Calculated properties

monoclinic In2Ga2Al3As7 (Cm), neutral As vacancy (site 2 of 7), 56-atom supercell
functional: PBEsol
remark: doubtful: the moment doesn't fit the electron count, so bands are partly filled on this k-mesh
net spin moment of the cell: 0.776 μB
largest spin moment on one atom: 0.071 μB

tetragonal CsSr2Nb3O10 (P4/mmm), Mo-for-Nb substitution (6-fold site), substitution level 1/6
functional: r²SCAN+D3(BJ)-ATM
remark: doubtful
net spin moment of the cell: 0.375 μB
largest spin moment on one atom: 0.135 μB